First-principles data

tetragonal Ta2MnRu(110) slab [P4/mmm], 4.3 Å film by LDA (VWN) → net spin moment 0.00 μB/atom